Crystal; Symmetry; Case; Method; Remark; Result
Ge6Si5C3; No. 8; neutral interstitial Ge, supercell of 28 atoms; r2SCAN+SOC; -; D(E) averaged from about 0.4 eV below to about 0.4 eV above EF 0.112 states/eV per atom
Ru3Cu8; No. 12; -; HSE06; -; D(E) averaged from about 0.4 eV below to about 0.4 eV above EF 0.556 states/eV per atom
KCd4As3; No. 166; neutral K vacancy, supercell of 32 atoms; PBEsol; -; D(E) averaged from about 0.4 eV below to about 0.4 eV above EF 0.228 states/eV per atom
1T-zirconium ditelluride; No. 164; Lu substituting for Zr, 1/9 substitution; LDA; -; D(E) averaged from about 0.4 eV below to about 0.4 eV above EF 0.290 states/eV per atom
Pd5Cu2Sb; No. 69; neutral Sb antisite on the Pd site (site 2 of 3), supercell of 32 atoms; HSE06; -; D(E) averaged from about 0.4 eV below to about 0.4 eV above EF 0.297 states/eV per atom
SrYSb; No. 139; -; HSEsol; -; D(E) averaged from about 0.4 eV below to about 0.4 eV above EF 0.763 states/eV per atom
Ca2Ir4InGe3; No. 21; Pt substituting for Ir (site 1 of 3), 1/12 substitution; r2SCAN; -; D(E) averaged from about 0.4 eV below to about 0.4 eV above EF 0.415 states/eV per atom
Y2Pt4Ga3Si; No. 115; As substituting for Si, 1/4 substitution; HSE06; -; D(E) averaged from about 0.4 eV below to about 0.4 eV above EF 0.319 states/eV per atom
Ba2InReO6; No. 225; Hg substituting for In, 1/4 substitution; HSE06; doubtful; "D(E) averaged from about 0.4 eV below to about 0.4 eV above EF 0.005 states/eV per atom; net magnetic moment of the simulation cell (spin only) 7 μB; highest spin moment of any atom 1.103 μB"
Ti6V6Cr2Cu; Fmmm; -; r2SCAN; doubtful; "D(E) averaged from about 0.4 eV below to about 0.4 eV above EF 1.166 states/eV per atom; DOS spin polarization near EF -20.36 %; highest spin moment of any atom 2.629 μB"
ZrTi3Au4; No. 99; Hf substituting for Zr, 1/4 substitution; MVS; -; D(E) averaged from about 0.4 eV below to about 0.4 eV above EF 0.508 states/eV per atom
ScZrIrAg; F-43m; neutral Sc-on-Ag antisite, 32-atom cell; optB88-vdW; -; D(E) averaged from about 0.4 eV below to about 0.4 eV above EF 0.883 states/eV per atom
FePd9Ag2; No. 123; neutral H in an interstitial position, supercell of 24 atoms; MS0; -; "D(E) averaged from about 0.4 eV below to about 0.4 eV above EF 0.779 states/eV per atom; DOS spin polarization near EF -22.35 %; net magnetic moment of the simulation cell (spin only) 11.2 μB; highest spin moment of any atom 3.483 μB"
Sc2ZrAl5; I4/mmm; neutral Zr-on-Sc antisite, 32-atom cell; HSE06; -; D(E) averaged from about 0.4 eV below to about 0.4 eV above EF 0.361 states/eV per atom
Ag2Sn3GeTe6; P-1; -; vdW-DF-cx; -; D(E) averaged from about 0.4 eV below to about 0.4 eV above EF 0.360 states/eV per atom
Nb2V2CN3; No. 156; neutral interstitial N, supercell of 32 atoms; HISS+SOC; -; D(E) averaged from about 0.4 eV below to about 0.4 eV above EF 0.236 states/eV per atom
Ti2Mo2S7Te; No. 156; In substituting for Ti (3-fold site), 1/8 substitution; rVV10; -; "D(E) averaged from about 0.4 eV below to about 0.4 eV above EF 0.337 states/eV per atom; DOS spin polarization near EF 3.74 %; net magnetic moment of the simulation cell (spin only) 1.262 μB; highest spin moment of any atom 0.253 μB"
Ni2Al9; P21/c; neutral Ni vacancy, 44-atom cell; LDA; -; D(E) averaged from about 0.4 eV below to about 0.4 eV above EF 0.335 states/eV per atom
CrAl; Imma; neutral Cr vacancy, 36-atom cell; r2SCAN; doubtful; "D(E) averaged from about 0.4 eV below to about 0.4 eV above EF 0.544 states/eV per atom; DOS spin polarization near EF -2.83 %; net magnetic moment of the simulation cell (spin only) 2.84 μB; highest spin moment of any atom 2.445 μB"
Mg3In2Ga; Cmmm; -; HSE06; -; D(E) averaged from about 0.4 eV below to about 0.4 eV above EF 0.327 states/eV per atom
La2AuIn8; No. 123; -; OFR2; -; D(E) averaged from about 0.4 eV below to about 0.4 eV above EF 0.449 states/eV per atom
ScIr2In; No. 123; Au substituting for Ir, 1/16 substitution; HSE06; -; D(E) averaged from about 0.4 eV below to about 0.4 eV above EF 0.229 states/eV per atom
LaNiAl; No. 14; Zn substituting for Al, 1/8 substitution; PBEsol; -; D(E) averaged from about 0.4 eV below to about 0.4 eV above EF 0.656 states/eV per atom
HfTa4VC4; No. 10; -; optB88-vdW; -; D(E) averaged from about 0.4 eV below to about 0.4 eV above EF 0.341 states/eV per atom
Nb3Te4; P63/m; Sc substituting for Nb, 5.56% Sc; HSE06; -; D(E) averaged from about 0.4 eV below to about 0.4 eV above EF 0.252 states/eV per atom
W2IrCo; No. 123; Ni substituting for Co, 1/8 substitution; HSE06; -; D(E) averaged from about 0.4 eV below to about 0.4 eV above EF 0.364 states/eV per atom
MoIrSi; Pnma; As substituting for Si, 1 in 8; optB86b-vdW; -; D(E) averaged from about 0.4 eV below to about 0.4 eV above EF 0.697 states/eV per atom
Zr3MoAl2N2; P3m1; V substituting for Zr (site 1 of 3), 1 in 12; r2SCAN+SOC; -; D(E) averaged from about 0.4 eV below to about 0.4 eV above EF 0.445 states/eV per atom
SrMo17C18; No. 160; -; r2SCAN-L; -; D(E) averaged from about 0.4 eV below to about 0.4 eV above EF 0.401 states/eV per atom
BaSr2Mg; No. 12; -; optB88-vdW; -; D(E) averaged from about 0.4 eV below to about 0.4 eV above EF 1.054 states/eV per atom
Zr3Nb2Ge3; P63/mcm; Ga substituting for Ge, 1 in 12; r2SCAN+SOC; -; D(E) averaged from about 0.4 eV below to about 0.4 eV above EF 0.532 states/eV per atom
BaSrFe4Se8; No. 83; -; PBEsol; not the ground state; "D(E) averaged from about 0.4 eV below to about 0.4 eV above EF 0.768 states/eV per atom; DOS spin polarization near EF -8.82 %; highest spin moment of any atom 0.395 μB"